| Compound | Theory | Remark | Reaction threshold energy from thermochemistry at 0 K [eV] |
|---|---|---|---|
| gas-phase DEA reaction SnCl2Br2 + e⁻ → SnClBr2 + Cl⁻ | B2GP-PLYP-D3(BJ)//ωB97X-D3(BJ) | not checked against measurements | -0.08 |
| polar dissociation of an isolated CHFI molecule to CHI⁺ and F⁻ by electron impact | r2SCAN-D4//ωB97X-D3(BJ) | not checked against measurements | 10.23 |
| gas-phase DEA pathway from Sn(OH)4 to the fragment anion OH⁻ and its neutral counterpart Sn(OH)3 | B2GP-PLYP-D3(BJ)//ωB97X-D3(BJ) | not checked against measurements | 2.00 |
| gas-phase dissociative ionization e⁻ + Zn(NHMe)2 → Zn(NHMe) + NHMe⁺ (rearranged) + 2 e⁻ | r2SCAN-D4//ωB97X-D3(BJ) | not checked against measurements | 9.21 |